Computed values

r2SCAN+rVV10 predicts that SrCa2BiN (P4/mmm) (at a temperature of 300 K) has a third- to second-order force ratio F_3/F_2 in percent at classical thermal displacements of 14, a 4ph percentage of the scattering rate of heat-carrying modes of 10 and a percentage of κ_lat carried by phonon coherences of 3.

r²SCAN predicts that rock-salt cadmium(II) sulfide (Fm-3m) has a Raman scattering efficiency S of the strongest mode of 0 ×10⁻⁹ per cm per sr, a spectrally integrated Raman efficiency (all bands) of 0 ×10⁻⁹ per cm per sr and an average electronic dielectric constant of 7.76. As measured, CdS (P63mc) has an electronic permittivity of 5.26.